First-principles data

At the rev-vdW-DF2 level, the reaction Al(C2H5)2* → Al(C2H5)* + C2H5* on Al/Rh-terminated RhAl(110) shows a Al-C distance in the transition state (breaking bond) of 2.61 Å, a magnitude of the transition state's imaginary frequency (rigid slab) of 127 cm-1, a net Bader charge on the adsorbate in the transition state of 0.42 e and a zero-point correction to the forward barrier of -0.05 eV.